DFT results

AM05 gives 2H-BaMnO3 [P63/mmc] (spins alternating (0001) planes) a net moment of 0.00 μB/atom.

PW91 gives GeSe [P63/mmc] a density of states at the Fermi level of 0.136 states/eV per atom.